DFT results

crystal & space group & case & theory & remark & result \\
\hline
cesium sodium chromium fluoride Cs2NaCrF6 & Fm-3m & - & LDA & - & largest spin moment on one atom 2.660 μB \\
calcium manganese phosphide CaMn2P2 & I4/mmm & -1% (001) biaxial strain & PBEsol & - & energy relative to the unstrained cell 2.593 meV/atom; mean in-plane stress, positive in tension -2.651 GPa \\
ordered In0.5Sc0.5N & P-6m2 & - & r2SCAN+rVV10 & - & volume 14.0 Å³ per atom \\
sodium calcium lanthanum bromide NaCaLaBr6 & P3 & - & HSE06 & - & density 4.433 g/cm³; mean distance to the nearest neighbour 3.066 Å; lattice constant a 8.027 Å; lattice constant c 4.574 Å; mean distance from the Ca site to its 9 nearest neighbours 3.149 Å \\
LiAs3O8 & C2/m & +3% (001) biaxial strain & PBEsol & doubtful: two programs disagree under PBEsol & energy relative to the unstrained cell 13.44 meV/atom \\
ordered In0.5Al0.5S & Cm & - & MACE-MPA-0 (machine-learned potential) & - & bulk modulus 14 GPa \\
beryllium cadmium lead arsenide BeCdPb2As4 & I-4 & -3.6% uniaxial strain parallel to [110] & HSE06 & - & density of states within about 0.2 eV of the Fermi level 0.019 states/eV per atom \\
cesium manganese iron oxide CsMnFeO6 & P-31m & - & r2SCAN & not the ground state & volume 15.4 Å³ per atom \\
Cd3Sn2Se2Te3 & C2/m & +1.5% (001) biaxial strain & r2SCAN & - & longest distance from Cd to its first shell of neighbours 3.156 Å; strain normal to the (001) plane -1.195 % \\
Mn3Co & P-4m2 & - & PBEsol & - & net magnetic moment 0.00 μB per atom \\
YLuC3N6 & Cm & - & PET-OMAD-S (machine-learned potential) & - & lowest optical phonon at the zone centre (negative if imaginary) 90.14 cm⁻¹ \\
Ba2OHI & P-1 & ordered P-1 structure with 43% unlike-atom pairs & MACE-MPA-0 (machine-learned potential) & - & formation energy -1.88 eV per atom \\
V-Pb compound VPb & P213 & - & LDA & - & calculated band gap 0.00 eV \\
Zr-Ni-Al compound Zr5Ni4Al & P4/m & - & MACE-MPA-0 (machine-learned potential) & without LO-TO splitting & highest zone-center phonon frequency 221 cm⁻¹ \\
InSnCrCl6 & P3 & - & N12 & doubtful: it includes the strain energy of another functional's geometry & formation energy -0.93 eV per atom \\
Ca-Mg-Lu compound CaMg6Lu & P-6m2 & - & HISS & - & calculated band gap 0.00 eV \\